We ran r²SCAN with HSE06's shift on a-Si31.8Al9O23.7N35.5 (remark: a learned potential made the glass) and found that its calculated optical band gap (Tauc) is 5.114 eV and its RI at 633 nm is 1.845.

When amorphous silicon aluminum calcium oxide (Si0.65Al0.2Ca0.15O1.75) is calculated with r²SCAN with HSE06's shift (remark: a learned potential made the glass), the calculated optical band gap (Tauc) is 6.814 eV and the RI at 633 nm is 1.524.

We ran r²SCAN with HSE06's shift on a-Al28.2Zr11O54.2N6.7 (remark: a learned potential made the glass) and found that its calculated optical band gap (Tauc) is 4.612 eV and its RI at 633 nm is 1.912.

When amorphous tantalum niobium bismuth germanium oxide (Ta0.61Nb0.17Bi0.11Ge0.11O2.335) is calculated with r²SCAN with HSE06's shift (remark: a learned potential made the glass), the calculated optical band gap (Tauc) is 4.335 eV and the RI at 633 nm is 2.087.

When a-Te-As-Se (40 at.% As and 15 at.% Se, balance Te) is calculated with r²SCAN with HSE06's shift (remark: a learned potential made the glass; this method failed a lab check: Tauc gap, between like materials), the calculated optical band gap (Tauc) is 0.838 eV.

We ran r²SCAN with HSE06's shift on amorphous Ta50Hf24La20W6 oxide (remark: a learned potential made the glass) and found that its calculated optical band gap (Tauc) is 4.677 eV and its RI at 633 nm is 2.066.

When a-IWO (In:W = 84:16) is calculated with r²SCAN with HSE06's shift (remark: a learned potential made the glass), the calculated optical band gap (Tauc) is 3.026 eV and the RI at 633 nm is 2.116.

When amorphous hafnium niobium oxide (Hf0.57Nb0.43O2.215) is calculated with r²SCAN with HSE06's shift (remark: a learned potential made the glass), the calculated optical band gap (Tauc) is 4.295 eV and the RI at 633 nm is 2.150.

When a-Ge-Se-Sb (33 at.% Se and 28 at.% Sb, balance Ge) is calculated with r²SCAN with HSE06's shift (remark: a learned potential made the glass; this method failed a lab check: Tauc gap, between like materials), the calculated optical band gap (Tauc) is 0.507 eV.

We ran r²SCAN with HSE06's shift on a-B14.9Si13.7Al12.9O37.5N21.1 (remark: a learned potential made the glass) and found that its calculated optical band gap (Tauc) is 5.135 eV and its RI at 633 nm is 1.721.

We ran r²SCAN with HSE06's shift on a-Ta-Zr-O (cation ratio Ta:Zr = 92:8) (remark: a learned potential made the glass) and found that its calculated optical band gap (Tauc) is 4.687 eV and its RI at 633 nm is 2.098.

We ran r²SCAN with HSE06's shift on amorphous Hf81Mg19 oxynitride with 39% N (remark: a learned potential made the glass) and found that its calculated optical band gap (Tauc) is 3.514 eV and its RI at 633 nm is 2.337.